{"formula": "m-ZrO2 (-111) slab in vacuum (P21/c, 5 cation layers)", "case": "44 Å² surface cell, 6 H2O added to each of the top and bottom faces", "xc": "r²SCAN+rVV10", "remark": "not checked against measurements; some molecules are loosely bound and turn easily; sensitive to the arrangement of H", "magnitude of the vacuum-level step across the film [eV]": 0.01, "ΔIP vs. bare film (bulk VBM reference, mean of both surfaces) [eV]": -0.86}
{"formula": "a free-standing (100) film of 8 cation layers cut from tetragonal (P42/nmc) HfO2", "case": "indexed on a 3.6 × 3.6 × 5.2 Å cell, with 3 × (O replaced by NH) on each face per 37 Å² cell", "xc": "LDA on r²SCAN+rVV10 geometries", "remark": "not checked against measurements; it may have no barrier to the lower form; sensitive to the arrangement of H; only metastable", "magnitude of the vacuum-level step across the film [eV]": 0.00}
{"formula": "isolated slab with 8 metal-atom layers built from bulk ferroelectric Pca21 Hf0.5Zr0.5O2 in the (110) orientation", "case": "polar axis: c, ordering: alternate Hf and Zr planes, adsorbate loading per face: 1 H2O per 37 Å²", "xc": "PBEsol on r²SCAN+rVV10 geometries", "remark": "not checked against measurements; sensitive to the arrangement of H", "magnitude of the vacuum-level step across the film [eV]": 0.00}